crystal & case & functional & remark & result \\
\hline
layered hexagonal (held flat) GaN with Ca on 25% of the cation sites and Ta on 12.5% of the cation sites & stress-free, one quasi-random Ga30Ca12Ta6N48 cell & PBEsol & not checked against measurements & lattice constant a 3.555 angstrom; lattice constant c 4.570 angstrom \\
gas-phase ligand exchange MoH2Cp2 + SiH2I2 → MoHCp2I + SiH3I & - & ωB97M-V//ωB97X-D3(BJ) & not checked against measurements & 298 K reaction enthalpy -11.5 kJ mol⁻¹; Gibbs free energy of the products relative to the reactants at 100 °C and 1 bar -10.1 kJ mol⁻¹; Gibbs free energy of the products relative to the reactants at 200 °C and 1 bar -9.5 kJ mol⁻¹; Gibbs free energy of the products relative to the reactants at 300 °C and 1 bar -8.9 kJ mol⁻¹; Gibbs free energy of the products relative to the reactants at 400 °C and 1 bar -8.2 kJ mol⁻¹ \\
freestanding Hf$_{0.5}$Zr$_{0.5}$O$_{2}$ membrane with (001) faces and 6 cation layers, derived from the polar oIII polymorph (Pca2_1) & [001] polar axis, layer-by-layer Hf/Zr ordering, HCl adsorption on both faces (2 per face per 26 Å²), faces assigned by as-cut polarity & one-shot HSE06 on r2SCAN+rVV10 orbitals and geometries & not checked against measurements; the film left that phase as it relaxed, and what it became depends on the search & slab energy in excess of the bulk crystal and free HCl at 0 K, divided by the total area of both surfaces -0.066 J m⁻²; ΔE vs. bulk m-phase (P21/c) and free HCl at 0 K 48.6 meV per cation \\
reaction Ti(N(CH3)2)2(Cp)* → Ti(N(CH3)2)(Cp)* + N(CH3)2* on Si-terminated C49-TiSi2(021) (axes a < c < b) & - & RPBE//rev-vdW-DF2 & the saddle has no imaginary mode on a rigid slab & activation barrier relative to the adsorbed reactant 0.04 eV \\
aqueous [Ce(H3SiO4)(H2O)7]³⁺ & square antiprismatic, singlet, ligand bound by 1 O, protonated at O ×3; ligand, in any protonation state: silicate & B3LYP-D4/C-PCM with no outer waters & - & harmonic wavenumber of the highest-frequency mode 3816 1/cm \\
rutile TiO2 with 4 Al for Ti and 4 Sb for Ti in 8 formula units & lowest arrangement found, stress-free, space group P-421m, the ideal rutile cell's axes a ≤ b, single domain at 0 K and fixed strain & r2SCAN+rVV10 with PBEsol's Born charges and ε∞ & this method missed its lab check; undoped rutile TiO2 comes out much too soft & dielectric constant along b between fields of ±1 MV/cm 11.4; b-axis polarisation at 1 MV/cm relative to zero field 0.92 μC/cm2; dielectric energy density at an applied field of 1 MV/cm in the b direction 0.46 J/cm³ \\
one Li atom on free-standing monolayer 1H-MoS2 with Re in place of one Mo & where it lands, in a periodic sheet of 81 atoms & r2SCAN+rVV10 & - & E$_{HOMO}$ − E$_{vac}$ (atom side) -4.29 eV; E$_{LUMO}$ vs. vacuum level on the side with the atom -3.96 eV \\
twin boundary on the (11-20) plane of WC-structure WC & - & PBEsol & not checked against measurements & separation energy 5.60 J m⁻² \\